Task: estimate the RPBE on rescaled r2SCAN geometries result for brittle cleavage along a (100) sheet of Ge solutes occupying Mo lattice sites in Mo (space group Im-3m) (2.52 Ge atoms/nm² (1 per 4 primitive surface cells), charge-neutral supercell, cleaved between atomic layers 1.58 Å apart) (remark: the same calculation in r2SCAN missed its lab check; may be of another magnetic state).
Answer: change in relaxed work of separation per Ge atom (bulk-to-surface segregation energy, negative if embrittling) -1.92 eV and relative change in relaxed cleavage energy compared with the pristine crystal -12.8 %